orthorhombic Sb2Se3 | rev-vdW-DF2 | heat of formation: -0.3 eV per atom [experiment: formation enthalpy = -127.7 kJ/mol (298 K)]
Nb3Te5 (space group P1, no. 1), neutral Nb vacancy defect (site 2 of 6), 32 atoms/cell | DFT (r2SCAN) | avg. 1NN radial relaxation around the defect (+ outward, − inward): -0.079 Å | maximum displacement of a host atom from its unrelaxed position: 0.202 Å